Calculated properties

- clean Si(001)-2×1, neutral Te atom on Si's site, 2.36 nm² cell: RPBE//r2SCAN+rVV10 (remark: r2SCAN+rVV10 missed its lab check; a structure isn't fully relaxed; its electronic state is in doubt; may include the trapping of the dopant's carrier) ΔE_seg (L9 → L3, trough site between dimer rows), <0 favourable -0.65 eV, segregation energy from layer 9 to layer 4 (between dimer rows), negative if favorable -0.58 eV